Computed values

| Formula | Symmetry | Functional | VB1–VB2 splitting [eV] |
|---|---|---|---|
| AlSiCN | P3m1 | r²SCAN | 0.00 |
| Zr2CoIrAs2 | Pm | r²SCAN | 0.00 |
| Ag2BaTe2Se6 | P-1 | r²SCAN+rVV10 | 0.27 |
| ReNa2N3 | Cmc21 | r²SCAN | 0.00 |
| BaSnP2O8 | C2/m | r²SCAN | 0.06 |
| SrCs4H6 | R-3c | r²SCAN+rVV10 | 0.05 |
| K3Sb2Cl9 | P-3m1 | r²SCAN+rVV10 | 2.03 |
| C14H16O2 | P21 | r²SCAN+rVV10 | 0.01 |
| Na2LiP3O9·4H2O | P-1 | r²SCAN | 0.00 |
| Ga2RaBr8 | C2/m | r²SCAN+rVV10 | 0.05 |
| In5NaS8 | F-43m | r²SCAN | 0.00 |
| Cd2AuGaTe4 | I-42m | r²SCAN+rVV10 | 0.04 |